Task: estimate the DFT (r2SCAN) result for HfO2: monoclinic HfO2 with 1 C and 1 F added, and 3 O removed, in charge state −1, structure 7f0ef7.
Answer: E − E_start -0.81 eV

Q: What does DFT (r2SCAN) give for Si: the Si(001) surface with 1 Ge and 3 O added, and 1 Si removed, structure a45f6e?
A: The E − E_start is -1.06 eV.